DFT results

Q: What does PBEsol give for Al₄As₅In₂P (P3m1, no. 156)?
A: The average DOS within approximately ±0.4 eV of the Fermi level is 0.320 states/eV per atom.

Experimentally, bulk Ga2O3 (corundum, R-3c) has a smallest direct gap of 5.32 eV.
Task: estimate the PBEsol result for corundum-type gallia(0001) (d_slab = 6.7 Å).
Answer: theoretical Eg (direct) 3.195 eV

Task: estimate the LDA result for Cd2SeTe (P3m1).
Answer: lattice constant a 4.376 Å, lattice parameter c 7.169 Å, density 6.026 g/cm^3, mean nearest-neighbor separation 2.642 Å and minimum interatomic distance 2.598 Å

Q: What does PBEsol give for Sn2GeSi (P-4m2)?
A: The compression modulus is 56 GPa.

Task: estimate the MACE-MPA-0+D3(BJ) (machine-learned potential) result for Hf2TiZrS8 (P2/m).
Answer: compression modulus 45 GPa

Q: What does PBEsol+D3(BJ) give for the (111) surface of antifluorite Li2Se (Fm-3m) (13.7 Å film)?
A: The ionisation energy is 4.38 eV.

Task: estimate the LDA result for AuIP₂ (Pmma, no. 51).
Answer: average DOS within approximately ±0.4 eV of the Fermi level 0.521 states/eV per atom

Q: What does vdW-DF-cx give for ordered AlP₀.₆As₀.₄(100) (Imm2, no. 44) (d_slab = 4.0 Å)?
A: The ionisation energy is 5.95 eV.

Task: estimate the PBE result for ordered Sn₀.₅Ge₀.₅O₂(001) (I4₁/a, no. 88) (d_slab = 5.4 Å).
Answer: electron affinity (EA) 6.18 eV

Task: estimate the r2SCAN+D4 result for orthorhombic indium monosulfide(001) (Pnnm, no. 58) (d_slab = 7.9 Å).
Answer: electron affinity (EA) 4.10 eV

When HfTiO4 (orthorhombic, Pbcn) is measured, the refractive index is 2.2 (film, at 550 nm, annealed, XPS Hf:Ti 0.38:0.62).
Task: estimate the PBE result for HfTiO4 (I41md).
Answer: average ε∞ 6.118, n∞ (orientational average) 2.474 and refractive index difference ne − no 0.180

Q: What does PBEsol give for the (001) surface of Li4RhH4 (I4/m) (8.0 Å film)?
A: The film thickness (nucleus to nucleus) is 6.018 Å and the minimum interatomic distance is 1.699 Å.